DFT results

We ran PET-OMAD-S (machine-learned potential) on the neutral Sb vacancy in monoclinic Au₃In₂Sb in C2/m (relative to the pure elements, supercell of 36 atoms) and found that its defect formation enthalpy ΔH_f is 1.09 eV.
When the neutral Pd vacancy in hexagonal BaPd₂Ge in P6₃/mmc (relative to the pure elements, supercell of 32 atoms) is calculated with r²SCAN+SOC (remark: doubtful: it includes the strain energy of another functional's geometry), the defect formation enthalpy ΔH_f is 0.92 eV.
We ran MACE-MPA-0+D3(BJ) (machine-learned potential) on a neutral Ge self-interstitial in cubic PtGeTe in P2₁3 (relative to the pure elements, supercell of 24 atoms) and found that its defect formation enthalpy ΔH_f is 2.41 eV.
We ran DFT-HSE06 on a neutral Ru antisite on the Zr site (11-fold site) in monoclinic ZrRuSi in Cc (relative to the pure elements, supercell of 36 atoms) (remark: doubtful: it includes the strain energy of another functional's geometry) and found that its defect formation enthalpy ΔH_f is 2.29 eV.